First-principles data

Task: estimate the MGGAC result for Au2 Si1 Te4 Zn1 in I-42m.
Answer: hole effective mass (harmonic mean over directions) 0.173 m_e